[r²SCAN+rVV10 shifted to the HSE06 gap] C14H10O2N2Cl2 in P-1, no. 2: photon energy at which the direct absorption coefficient reaches 1 μm⁻¹ = 4.20 eV, theoretical blueshift of the absorption onset from the bandgap = 0.21 eV, photon energy at which the direct absorption coefficient reaches 10 μm⁻¹ = 4.20 eV, direct optical absorption coefficient α at λ = 589 nm = 0.00 per μm, photovoltaic efficiency limit of a 0.5 μm film from direct optical transitions = 0.0 %
[r²SCAN+rVV10] Hf2Te3 in P2_1/m, no. 11: solar absorptance α_s (opaque) = 59 %, visible transmittance T_vis at a film thickness of 10 nm = 43 %, hyperbolic window width = 0.00 eV, average interband ε₂ between 800 and 2500 nm = 23
[r2SCAN] Hf2CS MAX phase in P6_3/mmc, no. 194: average QTAIM charge of Hf = 1.85 e, average QTAIM charge of C = -2.28 e, average QTAIM charge of S = -1.43 e
[r2SCAN] NbTa4Zr in P-3m1, no. 164: principal EFG component V_zz at the Zr site = -0.72 ×10²¹ V/m², (V_xx − V_yy)/V_zz at the Zr site = 0.00, magnitude of the Zr quadrupole coupling constant = 3.08 MHz, frequency of the uppermost Zr NQR line = 0.925 MHz, principal EFG component V_zz at the Nb site = 4.67 ×10²¹ V/m², (V_xx − V_yy)/V_zz at the Nb site = 0.00